Simulation summary

| formula | case | theory | remark | C_Q(¹⁷O) [MHz] | η (EFG) |
|---|---|---|---|---|---|
| amorphous gallium-zinc oxide (2:1 Ga:Zn) | O atom (bonded to 3 Ga; 3.95 Å from the defect) at interstitial H (charge +1; as a hydroxyl; nearest metals Zn at 2.3 Å, Ga at 2.4 Å, Zn at 2.5 Å, Ga at 2.7 Å and Ga at 3.2 Å) | r²SCAN | such values missed their lab check; a learned potential made the glass; includes a lasting rearrangement of the glass | 6.47 | 0.23 |